DFT results

Crystal; Space group; Theory; Thermodynamic critical field H_c at 0 K [mT]
ThScSn; P63/mmc; derived from Eliashberg theory (on r2SCAN's linear response, with PBEsol's spin-orbit correction); 12